Task: estimate the AM05 result for FrKScAgCl6 [F-43m] (remark: doubtful: it includes the strain energy of another functional's geometry).
Answer: Fr2ScAgCl6–K2ScAgCl6 mixing energy (Fm-3m endmembers as reference) 2.096 meV/atom